Calculated properties

AlYSe3 (space group Pm, No. 6)
functional: r2SCAN+rVV10
average QTAIM charge of Y: 1.96 e
average QTAIM charge of Al: 2.22 e
average QTAIM charge of Se: -1.39 e

Al2Ga2Sr (space group I4/mmm, No. 139)
functional: r2SCAN
average QTAIM charge of Sr: 1.35 e
average QTAIM charge of Ga: -1.64 e
average QTAIM charge of Al: 0.97 e

InCoHf3 (space group P21/m, No. 11)
functional: r2SCAN
average QTAIM charge of Hf: 0.91 e
average QTAIM charge of Co: -1.81 e
average QTAIM charge of In: -0.91 e

VMoB3 (space group Cmcm)
functional: r2SCAN
average QTAIM charge of V: 1.13 e
average QTAIM charge of Mo: 1.03 e
average QTAIM charge of B: -0.72 e